Computed values

At the MS1 level, cubic Kr in Fm-3m (remark: doubtful: it includes the strain energy of another functional's geometry) shows an E − E_hcp of 0.43 meV per atom.
At the LDA level, orthorhombic Xe in Fmmm shows an E − E_hcp of 27.42 meV per atom.